DFT results

[DFT-LDA] ordered CdSe0.5S0.5 (space group P-4m2) (remark: doubtful: it includes the strain energy of another functional's geometry): mixing energy relative to CdS and CdSe in the F-43m structure = 5.762 meV/atom